DFT results

crystal & space group & functional & remark & result \\
\hline
Rb$_{2}$AgAuH$_{6}$ & I4/mmm & an independent-particle absorption spectrum (r2SCAN, shifted to HSE06's gap) & by direct transitions alone, 0.08 eV above the indirect gap & optical absorption edge taken at α = 1 μm⁻¹ 2.92 eV \\
Zn$_{2}$SeCl$_{2}$ & I$\bar{4}$m2 & r2SCAN+D4 & - & ρ 3.97 g/cm³; formation energy with respect to competing phases 19 meV per atom \\
Sn3S2Br2 & C2/m & an independent-particle absorption spectrum (r2SCAN+rVV10, shifted to HSE06's gap) & - & double refraction for 589 nm light 0.525; n at 589 nm 3.55; theoretical absorption onset offset E$_{onset}$ − E$_{g}$ 0.46 eV \\
AgBiSbAs$_{5}$P$_{8}$ & Pnma & r2SCAN meta-GGA & - & ρ 4.52 g/cm³; formation energy with respect to competing phases 34 meV per atom; cohesive energy per atom 3.07 eV per atom \\